## rutile TiO2 (space group P42/mnm), Pd on Ti's site, charge +2, spin 1, about Cs symmetry, nucleus: Ti with 6 O at 1.82 to 2.18 Å, 2.18 Å from the atom with the most spin, mean of 2 alike
PBEsol on HSE06 geometries results
remark: a lower, rearranged state exists
spin density integrated over the atom's Voronoi cell: -0.014 electrons

## α-quartz SiO2, (Hf_Si–Hf_Si) defect complex, charge -1, spin 1/2, about C1 symmetry, nucleus: Hf with 4 O at 1.93 to 1.96 Å, part of the defect, 3.04 Å from the atom with the most spin
PBEsol on HSE06 geometries results
spin density integrated over the atom's Voronoi cell: 0.232 electrons

## baddeleyite-type HfO2, (Nb_Hf–F_i) defect complex, charge +1, spin 1/2, about C1 symmetry, nucleus: O with 3 Hf at 2.06 to 2.15 Å and 1 O at 2.23 Å, 2.23 Å from the atom with the most spin
PBEsol on HSE06 geometries results
Fermi contact hyperfine coupling a_iso of ¹⁷O: -37.6 MHz
uniaxial hyperfine constant b of the oxygen-17 nucleus (A∥ = a + 2b): -37.0 MHz
¹⁷O quadrupole coupling constant: -3.26 MHz
spin density integrated over the atom's Voronoi cell: 0.231 electrons

## In-Ga-O in the amorphous phase (In:Ga at. ratio 1:5), H atom (neighbours Ga at 1.61 Å (which has 5 O); nearest O at 2.61 and 2.73 Å) at an O vacancy holding one H (charge 0; as H on metal; the missing O was bonded to 3 Ga; nearest metals Ga at 2.1 Å, Ga at 2.3 Å, Ga at 2.5 Å, Ga at 3.2 Å and In at 3.4 Å)
DFT (r2SCAN) results
remark: a learned potential made the glass; this form is never the stable one in HSE06
spin-up minus spin-down s-electron count in the atomic PAW sphere: 0.001 electrons

## amorphous Ga-Zn oxide (Ga:Zn = 2:1), Ga atom (with a share of the trapped electrons; neighbours O at 1.86, 1.87 and 1.92 Å; nearest metal Ga at 2.43 Å; 2.77 Å from the defect) at an O vacancy (charge 0; the missing O was bonded to 3 Ga; nearest metals Ga at 1.4 Å, Ga at 2.2 Å, Ga at 2.8 Å, Zn at 3.3 Å and Ga at 3.3 Å)
LAK on r²SCAN geometries results
remark: such values missed their lab check; a learned potential made the glass
C_Q(⁷¹Ga): -22.2 MHz
asymmetry ηQ of the quadrupole coupling tensor: 0.66

## α-Al2O3(0001) after hydroxylation, with 5.1 OH/nm² in terminal and 5.1 OH/nm² in bridging positions, surface O atom (bonded to Al, and to Si of the adsorbate; level with the adsorbate-free surface's top heavy atom) beside the adsorbed product of the step O-H* + SiH3(NiPr2) → O-SiH3* + HNiPr2, coverage 0.73 per nm²
r²SCAN on r²SCAN+rVV10 geometries results
remark: the product may have lower forms
ground-state partial charge on O from Bader analysis: -1.64 e
atoms-in-molecules (AIM) charge on O with the core vacancy present and its charge counted: -0.90 e

## In-Ga-O in the amorphous phase (In:Ga at. ratio 1:1), O atom (bonded to 3 In at 2.05 to 2.14 Å), defect-free, quenched sample 8
LAK on r²SCAN geometries results
remark: such values missed their lab check; a learned potential made the glass
¹⁷O NMR quadrupolar coupling parameter C_Q: 4.77 MHz

## bare WC(0001), ending in W, ordered monolayer of the carboxylic acid C7H6O2 (R-COOH → RCOO* + ½ H2, R = phenyl), 3.42 molecules per nm², 1 per cell
BEEF-vdW on rev-vdW-DF2 geometries results
remark: this kind of calculation missed its lab check; such changes were mostly too negative
work function difference (coated minus uncoated): -1.57 eV